ZnMnHg₂S₂Se₂ (#1), (001)-plane biaxial strain: +3% / MACE-MPA-0 (machine-learned potential) / average volume per atom 26.6 Å^3/atom
copper aluminum gallium oxide CuAlGaO₄ (#74) / MACE-MPA-0 (machine-learned potential) / average volume per atom 10.2 Å^3/atom